Calculated properties

crystal  space group  system  theory  remark  result
Ir(111) (clean surface)  -  Cl atom (bonded to 3 Ir of the surface) of reacted SiMeCl3 (split into CH3Cl2Si (on Ir) and Cl (on Ir)), coverage 0.98 per nm²  r²SCAN+rVV10  other products may be lower  minimum adsorbate–substrate bond length d(Cl–Ir) 2.49 Å; d_max(Cl–Ir) to the surface 2.50 Å; vertical position with respect to the top non-H surface atom prior to adsorption 1.9 Å
AlN(10-10) surface, no adsorbates or surface termination groups  -  reaction Hf(NMe2)4 → Hf(NMe2)3* + NMe2* (dissociative adsorption), 0.93 nm² cell  ωB97M-V//r²SCAN+rVV10  not checked against measurements  reaction energy ΔE, separated reactants → product -5.70 eV; reaction energy at the most stable site found, from separated reactants to product -6.04 eV
amorphous In-Ga-Zn-O (In:Ga:Zn = 1:1:2)  -  O atom (bonded to 2 In and 1 Ga; 3.43 Å from the defect) at an O vacancy holding one H (charge -1; as H on metal; the missing O was bonded to 1 In and 2 Zn; nearest metals Zn at 1.6 Å, Zn at 1.9 Å, In at 2.0 Å, Zn at 3.0 Å and Zn at 3.1 Å)  r2SCAN  not checked against measurements; a learned potential made the glass; it may ionize in a larger cell; metals trap two of the electrons, and in HSE06 such forms are almost never as stable as charge +1; without the cell's charged background, about 0.2 eV higher per unit of positive charge; with the core hole its sign may differ  initial-state O 1s core-level shift (CLS) from the mean O binding energy in the defect-free film -0.37 eV; initial-state O 1s core-level shift (CLS) from the same atom's binding energy in the pristine structure -0.11 eV
gas-phase dissociative ionization e⁻ + Hf(tBu)Cl3 → Hf(tBu)Cl2⁺ (rearranged) + Cl + 2 e⁻  -  -  B2GP-PLYP-D3(BJ)//ωB97X-D3(BJ)  not checked against measurements  thermodynamic threshold energy at 0 K 11.91 eV
aqueous-phase reaction of HCl with Si(SiH3)F2-SiH3 (Si cluster model) that breaks the Si-Si bond  -  3 further explicit waters, etchant at 1 mol/L, its parts already together, associative path  B3LYP-D4/C-PCM  this method missed its lab check  Gibbs free energy increase at 25 °C between the two points that define the ωB97M-V barrier 135.2 kJ/mol
the gas-phase reaction [AgEt]2 → 2 AgEt  -  -  ωB97M-V//PBE0-D3(BJ)  not checked against measurements  heat of dissociation at 298 K 74.7 kJ/mol; ΔG_r at 298 K and 1 bar 32 kJ/mol; ΔG_r at 500 K and 1 bar -1 kJ/mol; ΔG_r at 700 K and 1 bar -33 kJ/mol
alpha-quartz GeO2  P3121  interstitial H, charge 0, spin 1/2, about C1 symmetry, nucleus: O with 2 Ge at 1.73 to 1.78 Å, 1.78 Å from the atom with the most spin  HSE06  this charge is never the stable one  a_iso(¹⁷O) -57.6 MHz; anisotropic part b of the ¹⁷O hyperfine interaction (A∥ = a_iso + 2b) -6.96 MHz; oxygen-17 quadrupole coupling constant (QCC) -7.47 MHz; η_EFG 0.53; net unpaired spin inside the atomic Voronoi polyhedron 0.042 electrons; s-orbital spin population in the atom's PAW sphere 0.006 electrons
vacancy-compensated In-doped Pca2₁ ZrO2, In on 6.25% of cation sites and vacancies on 1.56% of O sites  -  (111) film at +2% biaxial strain, one quasi-random Zr30In2O63 cell, single domain, axis 1 the long one and 3 along the polarization as counted from fluorite  PBEsol  not checked against measurements  d33,eff of a clamped film along the film normal 0.19 pm/V
zinc-blende aluminium arsenide  F-43m  P_Al defect, neutral, 1e20 defects/cm³  HSE06 (partly with r²SCAN force constants) + T-matrix and Boltzmann transport  the same calculation in r2SCAN missed its lab check; from a small supercell, whose images affect the defect strongly; the force constants are rough  thermal conductivity (lattice part, 200 K) 31.6 W/m-K; thermal conductivity (lattice part, 400 K) 21.0 W/m-K; thermal conductivity (lattice part, 600 K) 15.9 W/m-K
Rh3Bi2S2  C2/m  r2SCAN structure, axes c < b < a  r²SCAN + SOC + Boltzmann transport with a constant relaxation time  the same calculation in r2SCAN missed its lab check on Hall coefficients for a constant mean free path; a component's sign depends on the scattering that is assumed; so anisotropic that a polycrystal's value can lie far from the mean  ordinary R_H at 295 K (low-field limit, directional average, negative if electron-like) -1.12 ×10⁻¹⁰ m³/C
rock-salt titanium(III) nitride  Fm-3m  averaged over orientations, single crystal with fully diffuse surfaces  r²SCAN + a Boltzmann size-effect model  not checked against measurements; its bulk resistivity comes from a calculation that missed its lab check  ρ(295 K) of a square wire, w = h = 5 nm 28.1 μΩ-cm; ρ(295 K) of a square wire, w = h = 10 nm 21.9 μΩ-cm; ρ(295 K) of a square wire, w = h = 20 nm 19.0 μΩ-cm; ρ(295 K) of a square wire, w = h = 50 nm 17.4 μΩ-cm
surface reaction CH3CH(CH2)OH_ads → CH3CH(CH)OH_ads + H_ads on single-crystal Co(0001)  -  -  RPBE//rev-vdW-DF2  not checked against measurements  reaction energy with each species adsorbed separately -0.02 eV
vapor-phase elimination of atomic Br from ZrBr4 to give ZrBr3  -  -  CCSD(T)//ωB97X-D3(BJ)  not checked against measurements  bond dissociation energy at 0 K 4.19 eV
orthorhombic Pca2_1 HfO2 with Y and Sc on 3.12% and 3.12% of the cation sites and compensating V_O on 1.56% of the O sites  -  stress-free, one quasi-random Hf30YScO63 cell  LDA  not checked against measurements  theoretical energy gap (counting any defect levels) 3.48 eV
otherwise hydrogen-covered silicon (001)-(2×1) surface  -  reaction SiH2Cl* + H* → SiH2* + HCl(g) (elimination from an adsorbed fragment; the group's Cl leaves with the other site's H) at the two atoms of one dimer (Ge-SiH2Cl and Ge-H), 2.36 nm² cell  r²SCAN+rVV10  not checked against measurements; a lower path may exist  activation energy from the start of the reaction path 2.89 eV
indium gallium zinc oxide  P2/m  Co_Ga defect, Ga and Zn ordered in rows, charge +1, spin 3/2, about Cs symmetry  PBEsol on HSE06 geometries  the ground state is unsure  combined contribution of all cobalt atoms to the net spin magnetisation 2.04 electrons; combined contribution of all gallium atoms to the net spin magnetisation 0.01 electrons; combined contribution of all indium atoms to the net spin magnetisation 0.00 electrons; combined contribution of all oxygen atoms to the net spin magnetisation 0.86 electrons; combined contribution of all zinc atoms to the net spin magnetisation 0.08 electrons